Calculated properties

Formula & Symmetry & Functional & Remark & Result \\
\hline
WSi & P4/nmm & DFT (r2SCAN) & - & r²SCAN work of adhesion W_ad with MgO(001) 1.56 J/m^2 \\
Ge–ZnCdS (Zn fraction 0.5) heterointerface on a (110) GaAs substrate & - & HSE06+SOC & this method failed a lab check: barrier for electrons & CBO (second layer relative to the first layer) -0.202 eV \\
TiO₂(110) [P4₂/mnm]/ScVO₄(100) & - & r²SCAN+rVV10 & - & work of separation 0.998 J/m^2; shortest nearest-neighbor distance across the interface 2.02 Å; interface dipole potential -0.123 eV \\
(331) Bi₂Pt₂O₇ surface & Fd-3m & DFT (r2SCAN) & may be polar & surface energy per unit area 1.1 J/m^2 \\
Pd(001) on WO3(010) (monoclinic tungsten trioxide structure) & - & r²SCAN+rVV10 with HSE06 band edges & - & Schottky barrier height for electrons 0.110 eV \\
Nb₅Si₃(100)/Cu(100), lattice match 2 & - & r²SCAN+rVV10 & - & work of separation 3.67 J/m^2; shortest nearest-neighbor distance across the interface 2.31 Å; contact potential difference -0.0850 eV \\
Ba₂ZnN₂(001)/WSe₂(0001), lattice match 2 & - & r²SCAN+rVV10 & - & work of separation 0.585 J/m^2; shortest nearest-neighbor distance across the interface 3.47 Å; interface dipole potential -2.39 eV \\
Co₂AlSi₂(11-20)/TiC(100) & - & r²SCAN+rVV10 & - & work of separation 2.51 J/m^2; shortest nearest-neighbor distance across the interface 1.95 Å; contact potential difference 0.411 eV \\